Computed values

Crystal, Symmetry, Functional, Remark, Energy relative to the composition-weighted average of Ca₃ScNSb₂ and Ca₃ScNBi₂ in their Immm forms [meV/atom]
Ca₆Sc₂N₂BiSb₃, "C2, no. 5", optB88-vdW, doubtful: it includes the strain energy of another functional's geometry, 0.880